Simulation summary

- amorphous HfO2 with 6.7 OH/nm², reaction O-[C3H9Si]* + ZrCl4 → O-ZrCl3* + [C3H9Si]Cl at a full inhibitor layer of (dimethylamino)trimethylsilane (bound by SiMe3(NMe2) + H* → SiC3H9* + C2H7N; 2.5 per nm²), 1.19 nm² surface unit cell, gas-phase pressure of 10 Pa: transition-state theory on optB88-vdW//r2SCAN+rVV10 (remark: not checked against measurements; one patch of a glass that a learned potential made; with estimated vibrations) log10 of the rate constant of the reaction from the adsorbed state in s⁻¹ (250 °C) 2.2
- bare Ru(0001), reaction [C5H14NSi]* + Ru(dmpd)2 → dmpd* + [C5H14NSi]Ru(dmpd)* (Ru(dmpd)2 = bis(2,4-dimethylpentadienyl)ruthenium) at a full inhibitor layer of (dimethylamino)trimethylsilane (bound by SiMe3(NMe2) → SiC5H14N* + ½ H2; 1.9 per nm²), 1.57 nm² cell, gas at 10 Pa: transition-state theory on r2SCAN+rVV10 (remark: not checked against measurements; from a constrained structure, not a true saddle; with estimated vibrations) log10 of the rate constant of the reaction from the adsorbed state in s⁻¹ (250 °C) -22.2
- bare W(110), reaction WOCl4 → WOCl3* + Cl* at a full inhibitor layer of butanethiol (bound by BuSH → C4H9S* + ½ H2; 6.1 per nm²), less one molecule per cell,, 1.48 nm² cell, gas at 10 Pa: transition-state theory on optB88-vdW//r2SCAN+rVV10 (remark: not checked against measurements; a lower path may exist; from a constrained structure, not a true saddle; its electronic state is in doubt; the adsorbed precursor is ionized, so this holds only at about one per cell; the inhibitors move aside, over an unknown barrier; the rate leaves out the wait in a deeper state, so may be far too fast; the reference layer relaxed to a lower form; the top may be a constrained point on the way into the layer; with estimated vibrations) log10 of the rate constant of the reaction from the adsorbed state in s⁻¹ (400 °C) 9.9
- α-cristobalite SiO2(101) with 4.9 single silanols per nm², reaction Mo(PhEt)2 → Mo(PhEt)* + PhEt (Mo(PhEt)2 = bis(ethylbenzene)molybdenum), 1.63 nm² cell, gas at 10 Pa: transition-state theory on optB88-vdW//r2SCAN+rVV10 (remark: r2SCAN+rVV10 missed its lab check on sticking probabilities; a lower path may exist; the products lie above the transition state) log10 of the rate constant of the reaction from the adsorbed state in s⁻¹ (250 °C) -9.6
- bare TiN(100), reaction RuCpEt(CO)2 → RuC9H10O2* (in which its C bonds to the surface's N; RuCpEt(CO)2 = dicarbonyl(cyclopentadienyl)(ethyl)ruthenium), 1.16 nm² cell, gas at 10 Pa: transition-state theory on rev-vdW-DF2//r2SCAN+rVV10 (remark: this method missed its lab check on sticking probabilities; the saddle may be that of another motion) log10 of the rate constant of the reaction from the adsorbed state in s⁻¹ (250 °C) 4.6